Within r2SCAN meta-GGA, ScPtGaSi (Cmc2₁) is found to have an interband ε2 at 3 eV of 17 and an interband ε2 at 5 eV of 11.
Within r2SCAN meta-GGA, Sc₂Pt₂Sn (C2/c) is found to have an interband ε2 at 0.5 eV of 54, an interband ε2 at 0.75 eV of 47, an interband ε2 at 1 eV of 39, an interband ε2 at 1.25 eV of 27, an interband ε2 at 1.5 eV of 20 and an interband ε2 at 2 eV of 18.
Within r2SCAN meta-GGA, Mg₂Ir₁₂P₇ (P6̄) is found to have an interband ε2 at 3 eV of 18 and an interband ε2 at 5 eV of 11.
Within r2SCAN meta-GGA, Ca₂MgPt₂Sn₃ (Cm) is found to have an interband ε2 at 0.5 eV of 41, an interband ε2 at 0.75 eV of 33, an interband ε2 at 1 eV of 28, an interband ε2 at 1.25 eV of 20, an interband ε2 at 1.5 eV of 19 and an interband ε2 at 2 eV of 17.
Within r2SCAN meta-GGA, Ce₂Ni₂In (P4/mbm) is found to have an interband ε2 at 0.5 eV of 60, an interband ε2 at 0.75 eV of 49, an interband ε2 at 1 eV of 36, an interband ε2 at 1.25 eV of 33, an interband ε2 at 1.5 eV of 27 and an interband ε2 at 2 eV of 21.
Sc4NCl6 (Pbam) was studied in r2SCAN meta-GGA, where its interband ε2 at 3 eV equals 2.6 and its interband ε2 at 5 eV equals 1.3.
Within r2SCAN+rVV10, YScAsTe (R3m) is found to have an interband ε2 at 0.5 eV of 0.00, an interband ε2 at 0.75 eV of 0.03, an interband ε2 at 1 eV of 2.7, an interband ε2 at 1.25 eV of 9.0, an interband ε2 at 1.5 eV of 13 and an interband ε2 at 2 eV of 8.9.
Within r2SCAN meta-GGA, Sc₃Ni₃In (Cmcm) is found to have an interband ε2 at 0.5 eV of 80, an interband ε2 at 0.75 eV of 53, an interband ε2 at 1 eV of 37, an interband ε2 at 1.25 eV of 28, an interband ε2 at 1.5 eV of 22 and an interband ε2 at 2 eV of 19.
Within r2SCAN meta-GGA, Ta3RuRh2 (P4/mmm) is found to have an interband ε2 at 0.5 eV of 85, an interband ε2 at 0.75 eV of 38, an interband ε2 at 1 eV of 21, an interband ε2 at 1.25 eV of 17, an interband ε2 at 1.5 eV of 19 and an interband ε2 at 2 eV of 25.
NiCu₃ (Pmmn) was studied in r2SCAN meta-GGA, where its interband ε2 at 3 eV equals 10 and its interband ε2 at 5 eV equals 5.8.
Within r2SCAN meta-GGA, Np₂N (P3̄m1) is found to have an interband ε2 at 3 eV of 17 and an interband ε2 at 5 eV of 13.
Cu₆Al₅ (Cmmm) was studied in r2SCAN meta-GGA, where its interband ε2 at 0.5 eV equals 49, its interband ε2 at 0.75 eV equals 56, its interband ε2 at 1 eV equals 34, its interband ε2 at 1.25 eV equals 26, its interband ε2 at 1.5 eV equals 29 and its interband ε2 at 2 eV equals 36.
Pd₂CuZn (Fm3̄m) was studied in r2SCAN meta-GGA, where its interband ε2 at 3 eV equals 9.6 and its interband ε2 at 5 eV equals 5.6.
Ca2Y2Pt3 (R-3m) was studied in r2SCAN meta-GGA, where its interband ε2 at 3 eV equals 4.9 and its interband ε2 at 5 eV equals 9.2.
Within r2SCAN meta-GGA, NbAuZnAl (Pmmm) is found to have an interband ε2 at 3 eV of 13 and an interband ε2 at 5 eV of 12.
Within r2SCAN meta-GGA, Nb₂RhCu (P4/mmm) is found to have an interband ε2 at 3 eV of 17 and an interband ε2 at 5 eV of 12.
ErCuPb (P6₃mc) was studied in r2SCAN meta-GGA, where its interband ε2 at 3 eV equals 13 and its interband ε2 at 5 eV equals 9.6.
Within r2SCAN meta-GGA, Zr₂Pd₃ (Cmcm) is found to have an interband ε2 at 0.5 eV of 56, an interband ε2 at 0.75 eV of 50, an interband ε2 at 1 eV of 33, an interband ε2 at 1.25 eV of 20, an interband ε2 at 1.5 eV of 13 and an interband ε2 at 2 eV of 9.8.
Zr₃IrCu₂Al₃ (P6̄2m) was studied in r2SCAN meta-GGA, where its interband ε2 at 0.5 eV equals 41, its interband ε2 at 0.75 eV equals 32, its interband ε2 at 1 eV equals 31, its interband ε2 at 1.25 eV equals 29, its interband ε2 at 1.5 eV equals 25 and its interband ε2 at 2 eV equals 21.
Within r2SCAN meta-GGA, Y₂Ni₃PdP₄ (P4̄m2) is found to have an interband ε2 at 3 eV of 12 and an interband ε2 at 5 eV of 8.4.
ScNb₂Ga₄ (I4/mmm) was studied in r2SCAN meta-GGA, where its interband ε2 at 3 eV equals 17 and its interband ε2 at 5 eV equals 10.
Within r2SCAN meta-GGA, PtIr₅S₈ (F4̄3m) is found to have an interband ε2 at 0.5 eV of 63, an interband ε2 at 0.75 eV of 30, an interband ε2 at 1 eV of 11, an interband ε2 at 1.25 eV of 4.6, an interband ε2 at 1.5 eV of 3.7 and an interband ε2 at 2 eV of 9.0.
Within r2SCAN meta-GGA, ordered Zr₃In₀.₅Al₀.₅ (P4/mmm) is found to have an interband ε2 at 0.5 eV of 70, an interband ε2 at 0.75 eV of 64, an interband ε2 at 1 eV of 51, an interband ε2 at 1.25 eV of 37, an interband ε2 at 1.5 eV of 30 and an interband ε2 at 2 eV of 22.
Within r2SCAN meta-GGA, SrPtIn2 (Cmcm) is found to have an interband ε2 at 3 eV of 12 and an interband ε2 at 5 eV of 4.2.
ThIrAl (P6̄2m) was studied in r2SCAN meta-GGA, where its interband ε2 at 3 eV equals 16 and its interband ε2 at 5 eV equals 12.
RuIrCuSi (F4̄3m) was studied in r2SCAN meta-GGA, where its interband ε2 at 0.5 eV equals 63, its interband ε2 at 0.75 eV equals 28, its interband ε2 at 1 eV equals 24, its interband ε2 at 1.25 eV equals 18, its interband ε2 at 1.5 eV equals 18 and its interband ε2 at 2 eV equals 12.
Within r2SCAN meta-GGA, Hf4PSe5 (C2/m) is found to have an interband ε2 at 0.5 eV of 5.4, an interband ε2 at 0.75 eV of 0.90, an interband ε2 at 1 eV of 0.47, an interband ε2 at 1.25 eV of 5.1, an interband ε2 at 1.5 eV of 13 and an interband ε2 at 2 eV of 18.
Within r2SCAN meta-GGA, ordered YNi₂Sn₀.₅Ge₁.₅ (P4̄m2) is found to have an interband ε2 at 0.5 eV of 45, an interband ε2 at 0.75 eV of 33, an interband ε2 at 1 eV of 23, an interband ε2 at 1.25 eV of 18, an interband ε2 at 1.5 eV of 16 and an interband ε2 at 2 eV of 13.
Within r2SCAN meta-GGA, Ca₂RhB₁₀ (Pbam) is found to have an interband ε2 at 0.5 eV of 12, an interband ε2 at 0.75 eV of 11, an interband ε2 at 1 eV of 9.4, an interband ε2 at 1.25 eV of 8.7, an interband ε2 at 1.5 eV of 7.2 and an interband ε2 at 2 eV of 12.
NiCuAs₂ (P3̄m1) was studied in r2SCAN meta-GGA, where its interband ε2 at 0.5 eV equals 40, its interband ε2 at 0.75 eV equals 39, its interband ε2 at 1 eV equals 44, its interband ε2 at 1.25 eV equals 50, its interband ε2 at 1.5 eV equals 44 and its interband ε2 at 2 eV equals 21.
Within r2SCAN meta-GGA, Hf₂Hg (I4/mmm) is found to have an interband ε2 at 3 eV of 21 and an interband ε2 at 5 eV of 8.1.
Pd6AlSb2 (P-62m) was studied in r2SCAN meta-GGA, where its interband ε2 at 3 eV equals 11 and its interband ε2 at 5 eV equals 7.0.